Calculated properties

| Formula | Symmetry | Theory | Remark | Enthalpy of formation [eV/atom] | measured |
|---|---|---|---|---|---|
| TlAsS<sub>2</sub> | R3m, rhombohedral | HSE06 | - | -0.15 | - |
| Mg2PdNi | P4/mmm | rMS-RPBEl | - | -0.39 | - |
| CuK<sub>5</sub>SbAs | R3m, rhombohedral | r2SCAN | - | -0.47 | - |
| AlIn<sub>3</sub>N<sub>3</sub>As | Cm, monoclinic | r2SCAN | - | -0.22 | - |
| AlTa | P-6m2, hexagonal | HSE06 | - | -0.28 | AlTa (phase not stated): formation enthalpy -19.2 kcal/mol, or -0.416 eV/atom (298 K) |
| CaMg<sub>2</sub>AsBi | P3m1, trigonal | r2SCAN | - | -0.88 | - |
| Au<sub>9</sub>Ni<sub>2</sub>Li | P-3m1, trigonal | HSE06 | - | -0.03 | - |
| KSrHgP | F-43m | PBEsol | - | -0.51 | - |
| Ta4W5 | P-3m1 | TM | doubtful: it includes the strain energy of another functional's geometry | -0.10 | - |
| BiHAt<sub>2</sub> | P6<sub>3</sub>/mmc, hexagonal | r²SCAN+D3(BJ) | - | -0.19 | - |
| PtRh<sub>2</sub>Co | I-4m2, tetragonal | SevenNet-0 (machine-learned potential) | - | -0.02 | - |
| TlCdAsSe | R3m, rhombohedral | r2SCAN | - | -0.32 | - |